Calculated properties

Compound; System; Functional; Remark; Calculated band center of the second-lowest in-gap dopant band relative to E_VBM [eV]; Calculated lower band edge of the next-to-lowest impurity band in the gap, above EV [eV]; Calculated top of the second-lowest impurity band in the band gap, measured from the valence band maximum [eV]; Occupation of the second-lowest in-gap impurity band [%]; Ce weight of the second-lowest in-gap impurity band [%]; Ce neighbor projection of the second-lowest in-gap impurity band [%]
cerium-doped GeO2 in the rutile (P42/mnm) structure (Ce on 4.17% of Ge sites, 1.5×10²¹ Ce atoms per cm³); neutral dopant array, unrelaxed cell (undoped r2SCAN lattice), site symmetry mmm, SOC off; TASK on r2SCAN geometries; "not checked against measurements; another form is close in energy, and other methods may prefer it"; 3.54; 3.52; 3.55; 0.0; 92; 5
Ce_Sn-doped Zn2SnO4 (P4122) at 25% site fraction, 3.1×10²¹ Ce/cm³; regularly spaced neutral dopants, constrained to the pristine r2SCAN cell, no SO coupling; TASK on r2SCAN geometries; not checked against measurements; 2.80; 2.76; 2.82; 0.0; 97; 2